Computed values

gaseous SbF5⁺ (doublet, cation of: antimony pentafluoride) was studied in ωB97X-D3(BJ), where its shortest Sb-F distance (center to ligand) equals 1.814 Å, its longest Sb-F distance (center to ligand) equals 2.610 Å, its smallest F-Sb-F angle equals 71 degrees and its largest F-Sb-F angle equals 176 degrees.